Calculations on the (Mg(Ga) + H(i)) complex in β-Ga2O3 (C2/m) (charge +1, spin 1/2, on the Ga site with 6 O at a mean 2.00 Å, about C1 symmetry, nucleus: O with 2 Ga at 1.82 Å and 1 Mg at 1.97 Å, 2.83 Å from the atom with the most spin) with r2SCAN on HSE06 geometries (remark: in a test radical the isotropic part was over 25% off the all-electron value) yield an isotropic ¹⁷O hyperfine coupling a of -9.23 MHz and an axial ¹⁷O hyperfine coupling b (A∥ = a + 2b) of -9.86 MHz. With LAK on r2SCAN geometries, we obtain for a Zn atom (with a share of the trapped electrons; neighbours O at 1.88 and 1.94 Å; nearest metal In at 2.60 Å; 4.47 Å from the defect) at interstitial H (charge -1; as a hydroxyl; nearest metals Zn at 2.5 Å, In at 2.8 Å, In at 2.8 Å, Ga at 3.0 Å and Ga at 3.1 Å) in amorphous In-Ga-Zn oxide (In:Ga:Zn = 4:1:1) (remark: such values missed their lab check; a learned potential made the glass; it may ionize in a larger cell; metals trap two of the electrons, and in HSE06 such forms are almost never as stable as charge +1) a quadrupole coupling C_Q of ⁶⁷Zn of 48.4 MHz and a field-gradient asymmetry η of 0.38. Calculations on the gas-phase DEA channel Mo(CO)2(NH3) + e⁻ → Mo(CO)2⁻ + NH3 with CCSD(T)//ωB97X-D3(BJ) (remark: not checked against measurements; some of this molecule's thresholds have a large triples correction; a ground state's spin is unsure) yield a thermochemical threshold energy at 0 K of -0.08 eV. Calculations on Sn(NMe2)4 adsorbed on α-cristobalite SiO2(101) with 2.4 OSiMe3 and 2.4 OH per nm² (coverage 0.61 per nm², intact) with rev-vdW-DF2//r2SCAN+rVV10 (remark: not checked against measurements; one of several forms of this termination; at best metastable, as a reacted form is lower in r2SCAN+rVV10) yield an adsorption energy (negative if bound) of -0.67 eV. With RPBE//r2SCAN+rVV10, we obtain for the reaction PH3(g) → PH2* + H* (dissociative adsorption) at the two atoms of one dimer (bare Ge and bare Ge) on clean Si(001)-2x1 surface whose first and second atomic layers are Ge (cell cross-section 2.36 nm² parallel to the surface) (remark: r2SCAN+rVV10 missed its lab check on barriers) an activation barrier (from the adsorbed state) of 0.95 eV, a transition-state energy (relative to the separated reactants) of 0.57 eV and a reverse barrier of 1.34 eV. Calculations on SiMe3(NHSiMe3) adsorbed on a free sheet of graphene (0.77 intact molecules per nm²) with rev-vdW-DF2//r2SCAN+rVV10 (remark: not checked against measurements) yield an adsorption energy (negative if bound) of -0.52 eV. With rev-vdW-DF2, we obtain for the reaction H2* → 2 H* on Si-terminated MnP-type RhSi(011) (axes b < a < c) (remark: DFT didn't follow the whole path) a H-H distance in the transition state (breaking bond) of 1.30 Å, a magnitude of the transition state's imaginary frequency (rigid slab) of 751 cm-1, a net Bader charge on the adsorbate in the transition state of -0.09 e and a zero-point correction to the forward barrier of -0.02 eV. With RPBE//r2SCAN+rVV10, we obtain for the etch step *NbOF + *F → NbOF2(g) (the Nb is an adatom, and takes F from the terrace) on Nb(110) whose terrace holds 3.3 F atoms per nm² (simulation cell with a 1.23 nm² cross-section parallel to the surface) (remark: not checked against measurements; a higher saddle may lie on the way; its electronic state is in doubt) an activation barrier of 0.37 eV. With r2SCAN+rVV10, we obtain for the reaction WF6 → WF5* + F* (dissociative adsorption) on clean W(110) (cell cross-section 1.13 nm² parallel to the surface) a zero-point correction to the activation barrier (from the adsorbed state) of -0.01 eV, a zero-point correction to the transition-state energy (relative to the separated reactants) of 0.01 eV, a zero-point correction to the adsorption energy before reaction of 0.01 eV and a zero-point correction to the reaction energy (from the separated reactants to the product) of -0.02 eV. Calculations on the point defect W(i) in ordered Ge0.25Si0.75 (P-4m2) (ordered alloy, under the most favorable growth conditions for the defect, Δμ_W = -0.93 eV relative to the elemental phase) with r2SCAN with HSE06 band edges (remark: a lower state may be missing; the defect may not keep this charge in a larger cell; not checked against measurements) yield a formation energy with Fermi level at valence band top (charge +2) of 4.47 eV and a formation energy with Fermi level at valence band top (charge -1) of 5.83 eV. With r²SCAN, we obtain for an O atom (bonded to 2 Ga and 2 Zn at 1.84 to 2.09 Å) in amorphous In-Ga-Zn oxide (In:Ga:Zn = 3:2:1) (defect-free, quenched sample 1) (remark: such values missed their lab check; a learned potential made the glass) a quadrupole coupling C_Q of ¹⁷O of -2.46 MHz and a field-gradient asymmetry η of 0.46. With transition-state theory on optB88-vdW//r2SCAN+rVV10, we obtain for tricarbonyl(2,3-dimethylbutadiene)ruthenium adsorbed on w-CoO(0001) with a bridging OH density of 5.7 × 10¹⁴ cm⁻² (Co native oxide model) (cell footprint 1.40 nm²) (remark: not checked against measurements; this method nearly closes the oxide's gap) a Arrhenius activation energy of molecular desorption (250 °C) of 0.65 eV, a log10 of the rate constant of molecular desorption in s⁻¹ (150 °C) of 10.0, a log10 of the rate constant of molecular desorption in s⁻¹ (250 °C) of 11.5 and a log10 of the rate constant of molecular desorption in s⁻¹ (350 °C) of 12.5.